DFT results

| crystal | case | method | remark | result |
|---|---|---|---|---|
| β-Si3N4(0001) with 6.0 NH2 and 6.0 NH per nm² | reaction N-SiH2(NEt2)* + NH3 → N-SiH2(NH2)* + HNEt2 (co-reactant's ligand exchange; following N-H* + SiH2(NEt2)2 → N-SiH2(NEt2)* + HNEt2; the grafted Si is bonded to one NH of the surface), 1.50 nm² cell | HSE06-D3(BJ)//r2SCAN+rVV10 | r2SCAN+rVV10 missed its lab check on barriers | Ea (relative to the adsorbed state) 1.44 eV; ETS relative to separated reactants 1.15 eV; reverse activation barrier measured from the adsorbed final state 1.37 eV; overall reaction barrier, maximum energy rise from any state to a subsequent state, including product desorption 1.44 eV |
| amorphous TiO2 with 4.1 OH per nm² | reaction OH* + BuSH → SBu* + H2O (BuSH = butanethiol), 1.46 nm² cell | ωB97M-V//r2SCAN+rVV10 | r2SCAN+rVV10 missed its lab check on barriers; one patch of a glass that a learned potential made | activation energy Ea referenced to the adsorbed state 0.50 eV; ETS relative to the separated reactants -0.62 eV |
| 2×1-reconstructed Si(001), otherwise H-terminated | reaction SiH3Cl(g) → SiH3* + Cl* (dissociative adsorption) at the two atoms of one dimer (bare Si and bare Si), 2.36 nm² cell | r2SCAN+rVV10 | this method missed its lab check on barriers | Ea (relative to the adsorbed state) 0.17 eV; ETS relative to separated reactants -0.26 eV; Ea,rev 2.21 eV; overall energy barrier (largest rise from any state to a later one) 0.17 eV |
| amorphous SiO2 with 4.1 OH per nm² | reaction C11H19O2* + H2 → Hthd + H* at a full inhibitor layer of 2,2,6,6-tetramethyl-3,5-heptanedione (enol) (bound by Hthd + OH* → C11H19O2* + H2O; 1.4 per nm²), 1.45 nm² cell | r2SCAN+rVV10 | this method missed its lab check on layers' densities and losses; one patch of a glass that a learned potential made; the reference surface relaxed to a lower form; the slab has a lower form | activation energy Ea referenced to the adsorbed state 1.95 eV; ETS relative to the separated reactants 1.88 eV; ΔE_rxn (separated reactants → adsorbed products) 0.58 eV; E(separated products) − E(separated reactants) 1.49 eV; byproduct desorption energy, E_des 0.91 eV |
| Ru(0001) with its terrace covered by 1.0 Cl per nm² | etch step *Ru + *Cl → RuCl(g) (the Ru is an adatom, and takes Cl from the terrace), 1.01 nm² cell | RPBE//r2SCAN+rVV10 | not checked against measurements; a structure isn't fully relaxed | activation energy Ea 0.41 eV |
| Cu (111), bare | reaction MoCl5 → MoCl5* (between the inhibitors) at a full inhibitor layer of acetic acid (bound by AcOH → C2H3O2* + ½ H2; 6.7 per nm²), less one molecule per cell,, 1.48 nm² cell | optB88-vdW//r2SCAN+rVV10 | not checked against measurements; the adsorbed precursor is ionized, so this holds only at about one per cell; the inhibitors move aside, over an unknown barrier; the top may be a constrained point on the way into the layer | activation energy Ea referenced to the adsorbed state 0.59 eV |
| a-Ta2O5 (4.7 OH/nm²) | reaction HfI4 → HfI3* + I*, 1.27 nm² cell | rev-vdW-DF2//r2SCAN+rVV10 | r2SCAN+rVV10 missed its lab check on barriers; a lower path may exist; includes a surface proton's move; one patch of a glass that a learned potential made; the saddle covers only part of the step; the slab has a lower form | activation energy Ea referenced to the adsorbed state 0.92 eV |
| clean TiN(100) surface | reaction Ru(tmm)(CO)3 → Ru(tmm)(CO)2* + CO* (Ru(tmm)(CO)3 = tricarbonyl(trimethylenemethane)ruthenium) at a full inhibitor layer of CF3COOH (bound by CF3COOH → C2O2F3* + ½ H2; 5.6 per nm²), less one molecule per cell,, 1.78 nm² cell | rev-vdW-DF2//r2SCAN+rVV10 | not checked against measurements; from a constrained structure, not a true saddle; its electronic state is in doubt | activation energy Ea referenced to the adsorbed state 1.40 eV |
| H-covered AlN(0001)-2×2 with N adatoms | reaction Mg(C5H5)2(g) + H* → MgC5H5* + C5H6(g) (exchange with a surface group; the molecule's C atom bonds to the surface group's H atom, and the rest of the molecule stays on the surface) at a surface N adatom, 1.00 nm² cell | ωB97M-V//r2SCAN+rVV10 | not checked against measurements; a higher saddle may lie on the way; the saddle covers only a later part of the step | Ea from the start of the path 1.43 eV; ETS relative to separated reactants 0.53 eV; reverse activation barrier measured from the adsorbed final state 0.78 eV; overall reaction barrier, maximum energy rise from any state to a subsequent state, including product desorption 1.43 eV |
| H-terminated 4H-SiC(0001) | reaction Al(CH3)3(g) + H* → Al(CH3)2* + CH4(g) (exchange with a surface group; the two bonds swap partners) at a surface Si atom, 0.98 nm² cell | rev-vdW-DF2//r2SCAN+rVV10 | not checked against measurements | Ea (relative to the adsorbed state) 1.54 eV; ETS relative to separated reactants 1.17 eV; reverse activation barrier measured from the adsorbed final state 1.62 eV; overall reaction barrier, maximum energy rise from any state to a subsequent state, including product desorption 1.54 eV |
| hydroxylated m-HfO2(001), OH_br density = 7.6 nm⁻² (br = bridging) | reaction O-H* + Sn(NMe2)4 → O-Sn(NMe2)3* + HNMe2 (first ligand exchange), 1.06 nm² cell | ωB97M-V//r2SCAN+rVV10 | r2SCAN+rVV10 missed its lab check on barriers; a barrierless path may exist; crowded by its periodic images | Ea (relative to the adsorbed state) 0.05 eV; ETS relative to separated reactants -2.03 eV; reverse activation barrier measured from the adsorbed final state 0.22 eV |
| amorphous hydrogenated silicon with 10 at.% hydrogen content (simulated as H12Si108) | reaction Si-H + H2 → Si-H + H2 of one molecule with one Si-H bond, at one 1.5 Å bond picked as typical, with the attacked Si bonded to H at 1.50, Si at 2.38, Si at 2.39 and Si at 2.41 Å, and the leaving H to 1 Si | rev-vdW-DF2 on r2SCAN+rVV10 geometries | barely checked against measurements; a learned potential made the glass; other bonds change too; probably about 0.2 eV too low, to judge by coupled cluster on molecules | activation energy relative to the molecule's lowest-energy state next to the bond 2.23 eV |